DFT results

With r2SCAN, we obtain for tetragonal CrNi6Cu (No. 123) a B0 of 196 GPa.

With r2SCAN, we obtain for orthorhombic CdInSbTe (No. 25) a cell volume per atom of 35.5 Å3/atom.

Calculations on monoclinic Sc6Zr2N (No. 15) with r2SCAN yield a density of 3.97 g/cm^3, a ΔE vs. competing phases of 57 meV atom⁻¹, an atomisation energy per atom of 4.92 eV per atom and a total density of states (TDOS) at EF of 0.73 per eV per atom.

With r²SCAN+rVV10, we obtain for tetragonal Ga2SbSe (No. 123) a modulus of rigidity of 40 GPa and an E-modulus of 101 GPa.

With r2SCAN, we obtain for interstitial O in Ca2PdIn8 (P4/mmm) an O–host binding energy for a single guest atom of 2.83 eV, a volume change on inserting one O atom of 8.7 Å³ and a ΔM_tot of the cell on adding one O atom of 0.00 μ_B.

With vdW-DF3-opt2, we obtain for hexagonal InS (No. 194) a work function difference ΔΦ between the two faces of a free-standing layer of 0.00 eV.

Calculations on tetragonal Be15MoS16 (No. 121) with r2SCAN (remark: the magnetic order is undecided) yield a magnetic moment per atom of 0.12 Bohr magnetons per atom.

With r2SCAN, we obtain for Y2Au2In (P4/mbm) a ΔEf of -0.91 eV per atom.